1. orthorhombic MnFeP, (100) facet, outermost layer Mn, subsurface Fe: DFT-r2SCAN γ_surf 1.8 J/m^2
2. half-Heusler LiAlSi, (100) facet, outermost layer LiAl, subsurface Si, from the bulk band edges: DFT-HSE06 EA 3.0 eV
3. AlN (P42/mnm), self-trapped hole: DFT-r2SCAN (remark: no self-trapped carrier was found) self-trapping energy EST 0.00 eV
4. double perovskite NaLa2IrO6, (001) facet, outermost layer 1.5 O (out of 2 O), subsurface NaIr, from the bulk band edges: DFT-r2SCAN EA 4.2 eV
5. CoAs2 (Pnnm), (100) surface, ending in As over Co: DFT-r2SCAN work function φ 4.9 eV
6. 4H-SiC (P63mc), P-on-Si substitution adjacent to a F interstitial: DFT-HSE06 (remark: shallow levels aren't counted) most positive stable net charge 2 e, lowest charge at which the defect is stable 0 e
7. orthorhombic Ge4Se9 (Pca21), I-on-Se substitution, 4a (0.15, 0.3, 0.09): r2SCAN+rVV10 with HSE06 band edges N_unpaired (q = +1) 0.00, N_unpaired (q = 0) 1, N_unpaired (q = -1) 0.00
8. tetragonal La4Si2O7Se3 (I41/amd), Se antisite on the O site, 8e site (0, 0.25, 0.14): r2SCAN with HSE06 band edges ZPL position for hole capture by a center of charge -2 2.65 eV, structural relaxation energy after a defect of charge -2 captures a hole 1.17 eV, average phonon energy for hole capture in charge state -2 58 meV, lower-bound Huang-Rhys factor for capture of a hole by the defect with charge -2 20.3, classical nonradiative hole-trapping barrier (defect charge -2 before capture) 0.46 eV, luminescence peak if a centre of charge -2 captures a hole radiatively 1.48 eV
9. palmierite-type Sr3(PO4)2, C-on-O substitution, 6c position, (x, y, z) = (0, 0, 0.33), growth chemical potentials minimizing the defect's E_form: r2SCAN with HSE06 band edges (remark: further charges may be stable) charge-state +4 formation energy (EF at the VB maximum) -5.15 eV, charge-state +3 formation energy (EF at the VB maximum) -2.78 eV, charge-state +2 formation energy (EF at the VB maximum) -1.19 eV, charge-state +1 formation energy (EF at the VB maximum) 0.85 eV, charge-state 0 formation energy (EF at the VB maximum) 3.89 eV, charge-state -1 formation energy (EF at the VB maximum) 8.07 eV
10. trigonal TbAl2Si2 (P-3m1), (10-11) facet, outermost layer Al, subsurface Si: DFT-r2SCAN γ_surf 0.9 J/m^2
11. tetragonal SrCuTeF (P4/nmm), (100) facet, outermost layer SrCuTeF, subsurface SrCuTeF: DFT-r2SCAN γ_surf 0.5 J/m^2
12. orthorhombic Ta3S2 (Aem2), Si at infinite dilution: DFT-r2SCAN (remark: it replaces Ta) dissolution energy at saturation 1.07 eV, solute misfit volume -7.9 Å³ per solute atom
13. orthorhombic Zn2VN3 (Cmc21), Zn antisite on the N site, 4a (0, 0.35, 0.85): r2SCAN with HSE06 band edges (remark: further charges may be stable) zero-phonon transition energy for electron capture by the q = +3 defect 1.44 eV, Franck–Condon shift for electron capture at charge +3 0.27 eV, mean phonon energy Eph for capture of an electron by the +3 charge state 69 meV, classical activation energy for non-radiative electron capture by a centre of charge +3 1.25 eV, PL peak position for radiative electron capture by the +3 charge state 1.17 eV, spectral width of the emission at T = 300 K (e⁻ capture, initial q = +3) 0.35 eV
14. trigonal HfP2O6F2 (P-3m1): r2SCAN+rVV10 overall nucleus-to-nucleus thickness of the 2D sheet 6.27 angstrom, layer strain upon isolation from the bulk -0.3 %, bulk interlayer spacing 5.72 angstrom, closest atomic contact between neighboring layers 3.07 angstrom
15. monoclinic TeOF2 (P21), (10-1) facet, outermost layer F, subsurface F, 2 Te and O, from the bulk band edges: DFT-r2SCAN valence band maximum below the vacuum level 8.0 eV
16. monoclinic Sn5(BF4)F9 (P21/c), small electron polaron: r2SCAN+rVV10 self-trapping energy EST 1.16 eV, depth of the level below the bottom of the conduction band 2.55 eV, lattice deformation energy 1.39 eV